With DFT-r2SCAN, we obtain for Ca2Ta2O7 (C2/m) a highest zone-centre vibration of the computed cell of 905.8 cm⁻¹.
With HISS, we obtain for V2O5 (P-1) (at 6 GPa) a highest zone-centre vibration of the computed cell of 1128 cm⁻¹.